Simulation summary

[HSE06 on r2SCAN+rVV10 geometries] 2H-MoSe2 (P63/mmc) with O on 6.25% of the Se sites (2.0×10²¹ cm⁻³), bulk layered crystal, periodic array of neutral dopants, at the undoped r2SCAN+rVV10 lattice, no spin-orbit coupling (remark: not checked against measurements): dopant-induced shift of the lowest CBM sublevel = 0.070 eV, spectral weight (split conduction band edge, lowest level) = 58 %, energy shift on doping of the second-lowest component of the split conduction band minimum = 0.144 eV, spectral weight of the second-lowest CBM-derived level = 12 %, change in energy on doping of the third-lowest component of the split conduction band edge = 0.288 eV, third-lowest split CB-edge level spectral weight = 18 %
[HSE06 on r2SCAN+rVV10 geometries] Mo-site-doped 2H-MoS2 (P63/mmc) with an atomic ratio Zr/(Mo + Zr) of 4.17% (7.7×10²⁰ cm⁻³), bulk layered host at its undoped r2SCAN+rVV10 lattice constants, regularly spaced neutral dopants, without spin-orbit effects (remark: not checked against measurements): dopant-induced shift of the lowest CBM sublevel = -0.041 eV, spectral weight (split conduction band edge, lowest level) = 23 %, energy shift on doping of the second-lowest component of the split conduction band minimum = 0.036 eV, spectral weight of the second-lowest CBM-derived level = 37 %, change in energy on doping of the third-lowest component of the split conduction band edge = 0.095 eV, third-lowest split CB-edge level spectral weight = 34 %